Crystal, Space group, System, Theory, Remark, Surface formation energy [J m-2]
WSiGe, Pmmn, "(010) surface, 16.1 Å film", revPBE, doubtful: it includes the strain energy of another functional's geometry, 1.79
chalcopyrite CaGeN2(110) slab, -, 3.8 Å film, DFT (PBEsol), -, 1.41